formula, case, functional, remark, result
clean (0001) surface of ruthenium, "pentakis(dimethylamido)tantalum adsorbed on a full inhibitor layer of acetylacetone (enol) (bound by Hacac → C5H7O2* + ½ H2; 2.5 per nm²), less one molecule per cell,, 1.57 nm² cell", transition-state theory on optB88-vdW//r2SCAN+rVV10, not checked against measurements; with estimated vibrations, Arrhenius E_des for intact molecular desorption at 250 °C 1.16 eV; log10 of the first-order rate constant for molecular desorption in s⁻¹ at 150 °C 5.8; log10 of the first-order rate constant for molecular desorption in s⁻¹ at 250 °C 8.5; log10 of the first-order rate constant for molecular desorption in s⁻¹ at 350 °C 10.2
clean (111) surface of copper, "methoxo(methyl)bis(methylcyclopentadienyl)hafnium adsorbed on a full inhibitor layer of 3-hexyne (bound by hexyne → C6H9* + ½ H2; 2.7 per nm²), less one molecule per cell,, 1.48 nm² cell", transition-state theory on optB88-vdW//r2SCAN+rVV10, not checked against measurements; with estimated vibrations, Arrhenius E_des for intact molecular desorption at 250 °C 1.05 eV; log10 of the first-order rate constant for molecular desorption in s⁻¹ at 150 °C 6.2; log10 of the first-order rate constant for molecular desorption in s⁻¹ at 250 °C 8.6; log10 of the first-order rate constant for molecular desorption in s⁻¹ at 350 °C 10.2
amorphous SiO2 with 4.1 OH per 100 Å² of surface, "MoO2Cl2 adsorbed on a full inhibitor layer of HCOOH (bound by HCOOH + OH* → CHO2* + H2O; 4.1 per nm²), 1.45 nm² cell", transition-state theory on r2SCAN+rVV10, not checked against measurements; one patch of a glass that a learned potential made; the slab has a lower form; with estimated vibrations, Arrhenius E_des for intact molecular desorption at 400 °C 0.81 eV; log10 of the pre-exponential factor for molecular desorption in s⁻¹ at 400 °C 16.4; log10 of the first-order rate constant for molecular desorption in s⁻¹ at 250 °C 8.5; log10 of the first-order rate constant for molecular desorption in s⁻¹ at 400 °C 10.3; log10 of the first-order rate constant for molecular desorption in s⁻¹ at 550 °C 11.4
non-crystalline Si3N4 with 4.3 surface NH2 and 4.3 surface NH per square nanometer, "HfCl4 adsorbed on a full inhibitor layer of CF3COOH (bound by CF3COOH + NH2* → C2O2F3* + NH3; 3.4 per nm²), less one molecule per cell,, 1.16 nm² cell", transition-state theory on HSE06-D3(BJ)//r2SCAN+rVV10, not checked against measurements; one patch of a glass that a learned potential made; the slab has a lower form; with estimated vibrations, Arrhenius E_des for intact molecular desorption at 250 °C 1.09 eV; log10 of the first-order rate constant for molecular desorption in s⁻¹ at 150 °C 5.3; log10 of the first-order rate constant for molecular desorption in s⁻¹ at 250 °C 7.8; log10 of the first-order rate constant for molecular desorption in s⁻¹ at 350 °C 9.5
clean (110) surface of molybdenum, "MoOF4 adsorbed on a full inhibitor layer of aniline (bound by aniline → C6H6N* + ½ H2; 2.6 per nm²), less one molecule per cell,, 1.54 nm² cell", transition-state theory on optB88-vdW//r2SCAN+rVV10, not checked against measurements; with estimated vibrations, Arrhenius E_des for intact molecular desorption at 400 °C 4.25 eV; log10 of the first-order rate constant for molecular desorption in s⁻¹ at 250 °C -23.8; log10 of the first-order rate constant for molecular desorption in s⁻¹ at 400 °C -14.6; log10 of the first-order rate constant for molecular desorption in s⁻¹ at 550 °C -8.8
amorphous HfO2 with 6.7 OH per nm², "bis(2,4-dimethylpentadienyl)ruthenium adsorbed, 1.19 nm² cell", transition-state theory on r2SCAN+rVV10, not checked against measurements; one patch of a glass that a learned potential made, Arrhenius E_des for intact molecular desorption at 250 °C 1.37 eV; log10 of the pre-exponential factor for molecular desorption in s⁻¹ at 250 °C 17.9; log10 of the first-order rate constant for molecular desorption in s⁻¹ at 150 °C 1.5; log10 of the first-order rate constant for molecular desorption in s⁻¹ at 250 °C 4.7; log10 of the first-order rate constant for molecular desorption in s⁻¹ at 350 °C 6.8; log10 of the first-order rate constant for molecular desorption in s⁻¹ at 450 °C 8.3
clean (110) surface of tungsten, "WCl5 adsorbed on a full inhibitor layer of bis(dimethylamino)dimethylsilane (bound by SiMe2(NMe2)2 → SiC4H12N* + C2H6N*; 1.3 per nm²), less one molecule per cell,, 1.48 nm² cell", transition-state theory on optB88-vdW//r2SCAN+rVV10, not checked against measurements; with estimated vibrations, Arrhenius E_des for intact molecular desorption at 400 °C 5.67 eV; log10 of the first-order rate constant for molecular desorption in s⁻¹ at 250 °C -37.1; log10 of the first-order rate constant for molecular desorption in s⁻¹ at 400 °C -24.9; log10 of the first-order rate constant for molecular desorption in s⁻¹ at 550 °C -17.2
TiN(100) (clean surface), "bis(ethylcyclopentadienyl)ruthenium adsorbed on a full inhibitor layer of CF3COOH (bound by CF3COOH → C2O2F3* + ½ H2; 5.6 per nm²), less one molecule per cell,, 1.78 nm² cell", transition-state theory on r2SCAN+rVV10, not checked against measurements; with estimated vibrations, Arrhenius E_des for intact molecular desorption at 250 °C 0.57 eV; log10 of the pre-exponential factor for molecular desorption in s⁻¹ at 250 °C 18.2; log10 of the first-order rate constant for molecular desorption in s⁻¹ at 150 °C 11.4; log10 of the first-order rate constant for molecular desorption in s⁻¹ at 250 °C 12.8
clean (0001) surface of cobalt, "HfCl4 adsorbed on a full inhibitor layer of acetylacetone (enol) (bound by Hacac → C5H7O2* + ½ H2; 2.7 per nm²), less one molecule per cell,, 1.47 nm² cell", transition-state theory on optB88-vdW//r2SCAN+rVV10, not checked against measurements; with estimated vibrations, Arrhenius E_des for intact molecular desorption at 250 °C 1.97 eV; log10 of the first-order rate constant for molecular desorption in s⁻¹ at 150 °C -5.9; log10 of the first-order rate constant for molecular desorption in s⁻¹ at 250 °C -1.4; log10 of the first-order rate constant for molecular desorption in s⁻¹ at 350 °C 1.6
amorphous Al2O3 with 7.2 OH per 100 Å² of surface, "GaCl3 adsorbed on a full inhibitor layer of (dimethylamino)trimethylsilane (bound by SiMe3(NMe2) + H* → SiC3H9* + C2H7N; 2.7 per nm²), 1.11 nm² cell", transition-state theory on HSE06-D3(BJ)//r2SCAN+rVV10, not checked against measurements; one patch of a glass that a learned potential made; the slab has a lower form; with estimated vibrations, Arrhenius E_des for intact molecular desorption at 250 °C 1.40 eV; log10 of the first-order rate constant for molecular desorption in s⁻¹ at 150 °C 1.4; log10 of the first-order rate constant for molecular desorption in s⁻¹ at 250 °C 4.6; log10 of the first-order rate constant for molecular desorption in s⁻¹ at 350 °C 6.7